Simulation summary

crystal	symmetry	measured	method	result
ordered GaAs0.25P0.75	Amm2, no. 38	-	r2SCAN+rVV10	mass density 4.49 g/cm^3; decomposition energy (negative if stable) 7 meV/atom; cohesive energy (E_coh) 3.72 eV per atom
Zr7SiO16	P1, no. 1	-	r²SCAN	mass density 5.58 g/cm^3; decomposition energy (negative if stable) 95 meV/atom; cohesive energy (E_coh) 7.31 eV per atom
TmPd2Si	Pnma	-	r²SCAN	mass density 9.99 g/cm^3; decomposition energy (negative if stable) -8 meV/atom; D(E_F) 0.31 per eV per atom
RbErZnSe3	Cmcm	-	r2SCAN+rVV10	mass density 5.58 g/cm^3; decomposition energy (negative if stable) -9 meV/atom
Pu6UO12	R-3, no. 148	-	r²SCAN	mass density 10.87 g/cm^3; decomposition energy (negative if stable) -33 meV/atom; cohesive energy (E_coh) 6.68 eV per atom; D(E_F) 0.90 per eV per atom
Sm(CO3)(OH)	P212121	-	r²SCAN	mass density 5.12 g/cm^3; decomposition energy (negative if stable) -17 meV/atom
ZnDyCsTe3	Cmcm, no. 63	density 5.803 g/cm³ (orthorhombic, 153 K, calculated from X-ray cell)	r²SCAN	mass density 5.60 g/cm^3; decomposition energy (negative if stable) -23 meV/atom
D022 Pd3Nb	-	-	GGA-PBEsol	mass density 11.43 g/cm^3; decomposition energy (negative if stable) -50 meV/atom; D(E_F) 0.47 per eV per atom